crystal & symmetry & case & theory & remark & transverse orbital magnetoresistance Δρ/ρ (averaged over three axes, with field times mean free path at 100 T nm) [%] & transverse orbital magnetoresistance Δρ/ρ (averaged over three axes, with field times mean free path at 1000 T nm) [%] & longitudinal orbital magnetoresistance Δρ/ρ (averaged over three axes, with field times mean free path at 100 T nm) [%] & longitudinal orbital magnetoresistance Δρ/ρ (averaged over three axes, with field times mean free path at 1000 T nm) [%] \\
\hline
LaPd2Sb2 & P4/nmm & after r2SCAN structural relaxation & r2SCAN + SOC + Boltzmann transport with a constant mean free path & not checked against measurements & 4.1 & 92 & 1.4 & 18 \\
Heusler YAg2In & - & after r2SCAN structural relaxation & LAK + Boltzmann transport with a constant mean free path & not checked against measurements & 1.9 & 56 & 1.2 & 17 \\
LuRe2 & P63/mmc & r2SCAN structure & r2SCAN + Boltzmann transport with a constant mean free path & not checked against measurements & 1.9 & 47 & 0.75 & 11 \\
3R-tantalum carbosulfide & R-3m & after r2SCAN structural relaxation & PBEsol + Boltzmann transport with a constant mean free path & not checked against measurements; without dispersion, so weakly bound layers or chains may lie too far apart & 1.6 & 56 & 0.85 & 24 \\
hexagonal barium titanium trisulfide & P6_3/mmc & after r2SCAN structural relaxation & LAK + Boltzmann transport with a constant mean free path & not checked against measurements; its Fermi surface is small, so slight doping could change this greatly; it has a gap, or nearly one, in some functional, so may be no metal & 4.2 & 230 & 0.75 & 3.2 \\
Lu5Pt3 & P6_3/mcm & after r2SCAN structural relaxation & r2SCAN + SOC + Boltzmann transport with a constant mean free path & not checked against measurements & 2.2 & 57 & 0.96 & 22 \\
NbIr & Pmma & crystal structure from r²SCAN, cell edges b, c, a in order of increasing length & r2SCAN + SOC + Boltzmann transport with a constant mean free path & not checked against measurements & 2.4 & 50 & 0.48 & 8.0 \\
beta′-AgZn & - & after r2SCAN structural relaxation & r2SCAN + SOC + Boltzmann transport with a constant mean free path & not checked against measurements & 0.55 & 15 & 0.16 & 6.4 \\
LaTiGe3 & P6_3/mmc & after r2SCAN structural relaxation & HSE06 + Boltzmann transport with a constant mean free path & not checked against measurements & 2.5 & 49 & 1.6 & 25 \\
SrPt3Al2 & P6/mmm & r2SCAN structure & r2SCAN + Boltzmann transport with a constant mean free path & not checked against measurements & 2.8 & 62 & 1.4 & 26 \\
PdBe5 & F-43m & after r2SCAN structural relaxation & r2SCAN + Boltzmann transport with a constant mean free path & not checked against measurements & 0.95 & 65 & 0.23 & 4.6 \\
LuRu & Pm-3m & after r2SCAN structural relaxation & HSE06 + Boltzmann transport with a constant mean free path & not checked against measurements & 1.0 & 19 & 0.33 & 7.5 \\
La3TiSb5 & P6_3/mcm & after r2SCAN structural relaxation & HSE06 + Boltzmann transport with a constant mean free path & not checked against measurements; without dispersion, so weakly bound layers or chains may lie too far apart & 3.4 & 58 & 2.3 & 33 \\
CaPtAl & Pnma & at the r2SCAN equilibrium geometry, lattice constants ordered b < a < c & HSE06 + Boltzmann transport with a constant mean free path & not checked against measurements & 3.2 & 74 & 1.7 & 31 \\
YRhSi & Pnma & at the r2SCAN equilibrium geometry, lattice constants ordered b < a < c & r2SCAN + SOC + Boltzmann transport with a constant mean free path & not checked against measurements & 1.2 & 28 & 0.24 & 7.1 \\
AuCd3 & P6_3cm & after r2SCAN structural relaxation & r2SCAN + Boltzmann transport with a constant mean free path & not checked against measurements & 9.8 & 120 & 5.2 & 45 \\
Ca3Ga5 & Cmcm & r2SCAN structure, axes a < b < c & r2SCAN + Boltzmann transport with a constant mean free path & not checked against measurements & 1.8 & 57 & 0.68 & 12 \\
ZrBe2 & P6/mmm & after r2SCAN structural relaxation & r2SCAN + SOC + Boltzmann transport with a constant mean free path & not checked against measurements; the lattice has imaginary phonons at 295 K in one or more functionals & 0.27 & 12 & 0.099 & 4.2 \\
LaNiPO & P4/nmm & after r2SCAN structural relaxation & PBEsol + Boltzmann transport with a constant mean free path & not checked against measurements & 0.34 & 26 & 0.17 & 8.7 \\
Li2CuSn2 & I4_1/amd & after r2SCAN structural relaxation & PBEsol + Boltzmann transport with a constant mean free path & not checked against measurements & 2.5 & 51 & 1.1 & 20 \\
LiPt7 & Fm-3m & after r2SCAN structural relaxation & PBEsol + Boltzmann transport with a constant mean free path & not checked against measurements & 4.4 & 66 & 3.2 & 44 \\
RbTe2O6 & Fd-3m & after r2SCAN structural relaxation & HSE06 + Boltzmann transport with a constant mean free path & not checked against measurements; its Fermi surface is small, so slight doping could change this greatly & 9.5 & 320 & 1.1 & 10 \\
Ta2Be17 & R-3m & after r2SCAN structural relaxation & PBEsol + Boltzmann transport with a constant mean free path & not checked against measurements & 1.7 & 44 & 1.1 & 35 \\
Ag3O & P-31m & r2SCAN structure & PBEsol + Boltzmann transport with a constant mean free path & not checked against measurements; it has a gap, or nearly one, in some functional, so may be no metal & 0.84 & 48 & 0.28 & 12 \\
Y2AlGe3 & Pnma & at the r2SCAN equilibrium geometry, lattice constants ordered b < a < c & HSE06 + Boltzmann transport with a constant mean free path & not checked against measurements & 2.5 & 47 & 1.2 & 21 \\
Ni2Ga3 & P-3m1 & after r2SCAN structural relaxation & LAK + Boltzmann transport with a constant mean free path & not checked against measurements & 0.78 & 22 & 0.37 & 6.7 \\
NiSi2P3 & Imm2 & DFT-r2SCAN optimised structure, a0 < c0 < b0 & HSE06 + Boltzmann transport with a constant mean free path & not checked against measurements & 1.4 & 50 & 0.52 & 20 \\
famatinite (Cu3SbS4) & - & after r2SCAN structural relaxation & LAK + Boltzmann transport with a constant mean free path & not checked against measurements; its Fermi surface is small, so slight doping could change this greatly; it has a gap, or nearly one, in some functional, so may be no metal & 4.4 & 160 & 2.7 & 24 \\
m-Ni4B3 & - & at the r2SCAN equilibrium geometry, lattice constants ordered b < a < c & LAK + Boltzmann transport with a constant mean free path & not checked against measurements & 1.9 & 47 & 1.2 & 24 \\
CaHg2 & P6/mmm & r2SCAN structure & HSE06 + Boltzmann transport with a constant mean free path & not checked against measurements & 1.8 & 35 & 0.70 & 12 \\
BaAg2As2 & I4/mmm & after r2SCAN structural relaxation & LAK + Boltzmann transport with a constant mean free path & not checked against measurements & 2.1 & 80 & 0.42 & 7.3 \\
LiMg2Ga & Fm-3m & after r2SCAN structural relaxation & r2SCAN + Boltzmann transport with a constant mean free path & not checked against measurements & 2.6 & 81 & 1.5 & 32 \\